Computed values

HSEsol gives ordered CdTe0.25S0.75 (space group #31) an electronic permittivity of 5.75, a lowest optical vibration at Γ of 37 cm⁻¹ and a highest vibration at Γ, with the longitudinal shift of 300 cm⁻¹.
HSE06 gives La2ZrO5 (space group Pnma) an electronic permittivity of 3.76, a lowest optical vibration at Γ of 61 cm⁻¹ and a highest vibration at Γ, with the longitudinal shift of 769 cm⁻¹.
r2SCANh predicts that strontium azide (space group #70) has an electronic permittivity of 2.78, a lowest optical vibration at Γ of 57 cm⁻¹ and a highest vibration at Γ, with the longitudinal shift of 2281 cm⁻¹.
r2SCAN0 predicts that Ba3Zr2O7 (space group #139) has an electronic permittivity of 3.86, a lowest optical vibration at Γ of 70 cm⁻¹ and a highest vibration at Γ, with the longitudinal shift of 701 cm⁻¹.
HSE06 gives SrGaAsO (space group #186) an electronic permittivity of 6.72, a lowest optical vibration at Γ of 53 cm⁻¹ and a highest vibration at Γ, with the longitudinal shift of 650 cm⁻¹.
HSE06 gives Cu2GaBS4 (space group I-4) an electronic permittivity of 6.51, a lowest optical vibration at Γ of 84 cm⁻¹ and a highest vibration at Γ, with the longitudinal shift of 660 cm⁻¹.
r2SCANh gives Bi12ZrO20 sillenite an electronic permittivity of 5.40, a lowest optical vibration at Γ of 37 cm⁻¹ and a highest vibration at Γ, with the longitudinal shift of 689 cm⁻¹.
r2SCANh gives Li2CdGeS4 (space group Pmn21) an electronic permittivity of 4.39, a lowest optical vibration at Γ of 49 cm⁻¹ and a highest vibration at Γ, with the longitudinal shift of 444 cm⁻¹.
r²SCAN predicts that silver zinc tin sulfide (space group #121) has an electronic permittivity of 6.93.
HSE06 gives CdAlBiTe (space group #160) an electronic permittivity of 10.96, a lowest optical vibration at Γ of 34 cm⁻¹ and a highest vibration at Γ, with the longitudinal shift of 313 cm⁻¹.
PBE0 predicts that Ba2Sn3O8 (space group C2/m) has an electronic permittivity of 3.36, a lowest optical vibration at Γ of 97 cm⁻¹ and a highest vibration at Γ, with the longitudinal shift of 645 cm⁻¹.
HSE06, on the structure from r2SCAN gives Gd3Y5O12 (space group #1) an electronic permittivity of 3.62.
r²SCAN predicts that Ga2Si2O7 (space group #15) has an electronic permittivity of 2.99, a lowest optical vibration of 124 cm⁻¹ and a highest vibration at Γ, with the longitudinal shift of 1168 cm⁻¹.
r²SCAN gives BiMg2VO6 (space group #62) an electronic permittivity of 3.77, a lowest optical vibration at Γ of 37 cm⁻¹, a highest vibration at Γ, with the longitudinal shift of 977 cm⁻¹ and a mean frequency of the polar vibrations of 105 cm⁻¹.
r2SCAN+U gives calcio-olivine (dicalcium silicate) an electronic permittivity of 2.82, a lowest optical vibration of 77 cm⁻¹, a highest vibration at Γ, with the longitudinal shift of 1013 cm⁻¹ and a polar coupling factor 1/ε∞ − 1/ε0 of 0.223.
r2SCANh gives zinc tantalate (space group #60) an electronic permittivity of 4.76, a lowest optical vibration at Γ of 34 cm⁻¹ and a highest vibration at Γ, with the longitudinal shift of 905 cm⁻¹.
HSE06, on the structure from r2SCAN+U predicts that ZnMnFe4O8 (space group #216) has an electronic permittivity of 5.04.
r2SCANh gives BiGaO3 (space group #161) an electronic permittivity of 5.21, a lowest optical vibration at Γ of 79 cm⁻¹ and a highest vibration at Γ, with the longitudinal shift of 711 cm⁻¹.
r2SCAN0 gives potassium hexafluorohafnate (space group #164) an electronic permittivity of 2.00, a lowest optical vibration at Γ of -56 cm⁻¹ and a highest vibration at Γ, with the longitudinal shift of 612 cm⁻¹.
HSE06, on the structure from r2SCAN+U gives brannerite-type copper metavanadate (space group #12) an electronic permittivity of 5.16.
r²SCAN predicts that Na2AgP (space group Cmcm) has an electronic permittivity of 8.87.
r2SCANh predicts that La3AgO6 (space group #10) has an electronic permittivity of 4.85, a lowest optical vibration at Γ of 49 cm⁻¹ and a highest vibration at Γ, with the longitudinal shift of 653 cm⁻¹.
r2SCAN+U predicts that gallium molybdate (space group #60) has an electronic permittivity of 3.24.
r2SCANh gives BeSiP2 (space group I-42d) an electronic permittivity of 8.30, a lowest optical vibration at Γ of 200 cm⁻¹ and a highest vibration at Γ, with the longitudinal shift of 624 cm⁻¹.
r2SCANh predicts that Sc2Ti2O7 (space group P-1) has an electronic permittivity of 4.95, a lowest optical vibration at Γ of 131 cm⁻¹ and a highest vibration at Γ, with the longitudinal shift of 829 cm⁻¹.
HSE06 gives Sr2La2O5 (space group #64) an electronic permittivity of 3.99, a lowest optical vibration at Γ of 59 cm⁻¹ and a highest vibration at Γ, with the longitudinal shift of 563 cm⁻¹.
r2SCANh gives MgHgSe2 (space group Pmn21) an electronic permittivity of 6.30, a lowest optical vibration at Γ of 22 cm⁻¹ and a highest vibration at Γ, with the longitudinal shift of 314 cm⁻¹.
r2SCANh predicts that NaGaTeO5 (space group #15) has an electronic permittivity of 3.19, a lowest optical vibration at Γ of 68 cm⁻¹ and a highest vibration at Γ, with the longitudinal shift of 882 cm⁻¹.
r²SCAN predicts that kesterite Ag2ZnGeS4 (space group #82) has an electronic permittivity of 6.48, a lowest optical vibration at Γ of 31 cm⁻¹, a highest vibration at Γ, with the longitudinal shift of 396 cm⁻¹ and a largest principal static permittivity of 9.24.
HSE06 predicts that scheelite-type strontium molybdate has an electronic permittivity of 3.27, a lowest optical vibration at Γ of 99 cm⁻¹ and a highest vibration at Γ, with the longitudinal shift of 942 cm⁻¹.
r²SCAN predicts that sodium hexahydroxyplatinate (space group #148) has an electronic permittivity of 3.11.
r2SCAN0 gives barium orthosilicate (space group #139) an electronic permittivity of 3.62, a lowest optical vibration at Γ of -257 cm⁻¹ and a highest vibration at Γ, with the longitudinal shift of 846 cm⁻¹.